Computed values

When NbMoN(100) in P4/nmm, tetragonal (film 12.3 angstroms in thickness) is calculated with DFT (PBEsol), the surface energy per unit area is 3.29 J/m².
When VRuGa in I4mm, tetragonal is calculated with r2SCAN+SOC, the computed energy gap is 0.00 eV.
When Cd2HgSeTe2 in Cm, monoclinic is calculated with HSE06 hybrid DFT, the computed maximum gap around the Fermi energy is 0.830 eV and the computed energy gap between occupied and unoccupied states is 0.830 eV.
When Cu substituting for Ni in MnNiN2 in I-42d (1 in 8) is calculated with MACE-MPA-0 (machine-learned potential), the energy of substitution is 0.47 eV.
When Ta3Ru4Al(110) in P4/mmm, tetragonal (film 6.5 angstroms in thickness) is calculated with HSE06 hybrid DFT, the vacuum work function is 4.73 eV.
When Cu3AgGa2Al2Te8 in C2, monoclinic is calculated with GAM (remark: doubtful: it includes the strain energy of another functional's geometry), the alloy formation enthalpy from the I-42m parent compounds Cu2GaAlTe4 and Ag2GaAlTe4 is 3.579 meV per atom.
When Co3PtPd2 in P3m1, trigonal is calculated with r2SCAN meta-GGA, the a is 2.673 Å and the lattice constant c is 12.79 Å.
When a (100) slab of SrIn2Bi (thickness ≈ 10 Å, indices referred to the ordered cell, Tl substituted for the outermost In) is calculated with HSE06 hybrid DFT, the vacuum work function is 2.96 eV.